Computed values

| formula | case | method | remark | result |
|---|---|---|---|---|
| bare Cu(111) | reaction SiMe2Cl2 → SiC2H6Cl* + Cl* (SiMe2Cl2 = dichlorodimethylsilane), 0.88 nm² cell | RPBE//r2SCAN+rVV10 | not checked against measurements | reaction energy from the separated reactants to the adsorbed products 0.68 eV |
| Si(100)-(2×1), with one NH2 and one H on each dimer, and every NH2 on the same side of the row | reaction [C4H9S]* + HfCl4 → Cl* + [C4H9S]HfCl3 at a full inhibitor layer of butanethiol (bound by BuSH + NH2* → C4H9S* + NH3; 3.4 per nm²), 1.18 nm² cell | ωB97M-V//r2SCAN+rVV10 | not checked against measurements | reaction energy from the separated reactants to the adsorbed products -0.19 eV |
| α-cristobalite SiO$_{2}$(101) surface with 4.9 Cl atoms per nm² | reaction Cl* + HfCp(NMe2)3 → NMe2* + Hf(C5H5)Cl(NMe2)2 (HfCp(NMe2)3 = (cyclopentadienyl)tris(dimethylamido)hafnium), 1.63 nm² surface unit cell | optB88-vdW//r2SCAN+rVV10 | not checked against measurements | reaction energy from the separated reactants to the adsorbed products -1.68 eV; energy of the separated products relative to the separated reactants -1.06 eV; E$_{des}$ of the gaseous product 0.62 eV |
| bare (110) face of tungsten | reaction C5H7N2* + H2O → IMe + OH* at a full inhibitor layer of 1,3-dimethylimidazol-2-ylidene (bound by IMe → C5H7N2* + ½ H2; 3.4 per nm²), 1.48 nm² surface unit cell | r2SCAN+rVV10 | this method missed its lab check on layers' densities and losses | ΔE$_{rxn}$ (separated reactants → separated products, surface annealed) 0.85 eV |